Simulation summary

An In atom (with a share of the trapped electrons; neighbours O at 2.03, 2.22, 2.24 and 2.27 Å; nearest metal Ga at 2.69 Å; 1.77 Å from the defect) at an O vacancy (charge 0; the missing O was bonded to 3 In and 1 Ga; nearest metals Ga at 1.4 Å, In at 1.8 Å, In at 2.3 Å, In at 2.9 Å and Ga at 3.7 Å) in amorphous In-Ga-Zn oxide (In:Ga:Zn = 3:2:1) was studied in LAK ΔSCF on r2SCAN geometries (remark: not checked against measurements; a learned potential made the glass; the structure isn't a minimum in HSE06), where its ΔE$_{B}$(In 3d) with respect to the pristine-film In average equals -0.17 eV.
Within LAK ΔSCF on r2SCAN geometries, an In atom (with a share of the trapped electrons; neighbours O at 2.10, 2.18, 2.34 and 2.35 Å; nearest metal In at 3.03 Å; 3.65 Å from the defect) at interstitial H (charge -1; as a hydroxyl; nearest metals Ga at 2.4 Å, In at 2.8 Å, In at 2.8 Å, Ga at 2.9 Å and Zn at 2.9 Å) in low-density amorphous InGaZnO$_{4}$ (5.53 g/cm³) (remark: not checked against measurements; a learned potential made the glass; it may ionize in a larger cell; metals trap two of the electrons, and in HSE06 such forms are almost never as stable as charge +1; includes a lasting rearrangement of the glass; without the cell's charged background, about 0.2 eV higher per unit of positive charge) is found to have a ΔE$_{B}$(In 3d) with respect to the pristine-film In average of -0.39 eV.